First-principles data

With B3LYP-D4/C-PCM with 12 explicit outer waters, we obtain for [Cr(C$_{4}$H$_{3}$O$_{6}$)(H$_{2}$O)$_{3}$] dissolved in water (octahedral, quartet, ligand bound by 1 alcohol O and 2 carboxyl O, protonated at alcohol O; ligand, in any protonation state: L-tartrate) a mean bond length from Cr to the ligand's alcohol O of 1.910 angstrom, a mean length of the Cr–O bonds to the ligand's carboxyl donors of 1.972 angstrom, a mean chromium–oxygen distance for inner-sphere water ligands of 2.034 angstrom, a number of H-bonds donated to outer-shell waters of 6 and a total number of HBs accepted from the outer solvating waters of 6.